{"formula": "At1 N1 Th1", "sg": "P4/nmm", "case": "two-dimensional crystal, 1 layer thick", "xc": "optB86b-vdW", "valence band maximum below the vacuum level [eV]": 5.76}
{"formula": "Fe4CoPt3", "sg": "I4/mmm", "case": "(100) surface, 9.4 Å film", "xc": "HISS", "remark": "doubtful: the cells may be in different spin or electronic states, so their differences needn't come from the stated change", "N(E) within ~0.2 eV of E_F [states/eV per atom]": 0.242, "spin polarization near the Fermi level [%]": -12.53, "maximum atom-resolved spin moment [μ_B]": 3.600}
{"formula": "Cs2 Se4 Tl1 V1", "sg": "I-42m", "case": "(100) facet, 12.7-Å-thick slab", "xc": "optPBE-vdW", "electron affinity [eV]": 3.96}
{"formula": "Ga6 Rh4 Y1", "sg": "P-6m2", "case": "Rh-site Au (10-fold site), 1/12 substitution", "xc": "DFT-r2SCAN", "N(E) within ~0.4 eV of E_F [states/eV per atom]": 0.391}
{"formula": "Ag1 Al2 Cu1 Te4", "sg": "I-42m", "case": "(100) facet, 15.2-Å-thick slab", "xc": "HSEsol", "valence band maximum below the vacuum level [eV]": 5.65}
{"formula": "Nb1 Te4 W1", "sg": "P-3m1", "case": "neutral Nb monovacancy, 48-atom supercell", "xc": "DFT-HSE06", "remark": "doubtful: the cells may differ in a second way, such as a distortion that only some of them made, so their differences needn't come from the stated change", "N(E) within ~0.4 eV of E_F [states/eV per atom]": 0.310}
{"formula": "HfZrTaS6", "sg": "P312", "case": "neutral O interstitial, 27-atom cell, from the pure elements", "xc": "MS-B86bl", "remark": "doubtful: it includes the strain energy of another functional's geometry", "E_f [eV]": -1.14}
{"formula": "B2 ruthenium aluminide", "case": "Al-site Zr, 1/16 substitution", "xc": "DFT (LDA)", "remark": "doubtful: it includes the strain energy of another functional's geometry", "ΔE_sub [eV]": -0.03}
{"formula": "Cu1 Ge4 Zr2", "sg": "Cmcm", "case": "Ge-site Al (site 2 of 4), 6.25% Al substitution", "xc": "DFT-PBEsol", "N(E) within ~0.4 eV of E_F [states/eV per atom]": 0.334}
{"formula": "Ca1 Ge2 O5", "sg": "P-1", "case": "Ge-site Re (site 1 of 3), 1/8 substitution", "xc": "DFT-HSE06", "remark": "doubtful: two programs disagree under PBEsol", "maximum atom-resolved spin moment [μ_B]": 1.720}
{"formula": "Pd3 Zr1", "sg": "Pm-3m", "xc": "DFT-PBEsol", "remark": "doubtful: the average over energy may be far from the value at the Fermi level itself, and can even change the other way", "N(E) within ~0.4 eV of E_F [states/eV per atom]": 0.657}
{"formula": "C2 Hf4 Se1 Sn1", "sg": "P-6m2", "case": "(11-20) facet, 8.4-Å-thick slab", "xc": "DFT-PBEsol", "N(E) within ~0.2 eV of E_F [states/eV per atom]": 0.455}
{"formula": "C15 NbCr2", "case": "Cr-site Zr, 1/16 substitution", "xc": "N12", "ΔE_sub [eV]": 1.23}
{"formula": "L12 TiAl3", "sg": "Pm-3m", "case": "Au substituting for Al, 1 in 24", "xc": "DFT-r2SCAN", "N(E) within ~0.4 eV of E_F [states/eV per atom]": 0.483}
{"formula": "Br6 Co1 Cs2 Sc1", "sg": "P-3m1", "case": "neutral native Cs interstitial, 30-atom supercell", "xc": "DFT-r2SCAN", "maximum change in position of a host atom [Å]": 1.149}
{"formula": "O3 Sr1 Tc1", "sg": "C2/m", "case": "(100) facet, 18.2-Å-thick slab", "xc": "HLE17", "calculated bandgap [eV]": 0.54}
{"formula": "Y3Cu", "sg": "P4/mmm", "case": "(110) surface, 7.3 Å film", "xc": "DFT-PBEsol", "N(E) within ~0.2 eV of E_F [states/eV per atom]": 1.513}
{"formula": "Ni1 Pd1 Sc1 Si3", "sg": "C2/m", "case": "Pd-site In, 1/8 substitution", "xc": "DFT-HSE06", "remark": "doubtful: it includes the strain energy of another functional's geometry", "ΔE_sub [eV]": 1.84}
{"formula": "Co1 Ti1", "sg": "Pm-3m", "case": "Co-site Pd, 1/16 substitution", "xc": "DFT-PBEsol", "remark": "doubtful", "total magnetic moment per cell [μ_B]": 10.43}
{"formula": "NaNb3O8", "sg": "Pmmn", "case": "Ta substituting for Nb (4-fold site), 1 in 12", "xc": "HISS", "calculated max. energy gap near E_F [eV]": 4.941, "calculated HOMO-LUMO gap [eV]": 4.941}
{"formula": "Hf1 Se8 Ta1 Zr2", "sg": "P2/m", "case": "neutral Se monovacancy (next to 2 Hf and 1 Zr), 24-atom supercell", "xc": "r2SCAN+D3(BJ)", "average outward displacement of the defect's nearest neighbors [Å]": 0.010, "maximum change in position of a host atom [Å]": 0.063}
{"formula": "Ba6 N2 P1", "sg": "C2/m", "case": "(010) facet, 4.1-Å-thick slab", "xc": "TM", "remark": "doubtful: it includes the strain energy of another functional's geometry", "surface formation energy [J/m²]": 0.32}
{"formula": "Co1 Ni1 Pt1 Si6", "sg": "P3m1", "case": "neutral Ni monovacancy, supercell size: 36 atoms, reference: pure elements", "xc": "DFT (LDA)", "remark": "doubtful: it includes the strain energy of another functional's geometry", "E_f [eV]": 2.92}
{"formula": "Ge1 S5 Se5 Sn4", "sg": "Cm", "case": "two-dimensional crystal, 1 layer thick", "xc": "rVV10", "enthalpy of formation [eV atom⁻¹]": -0.24}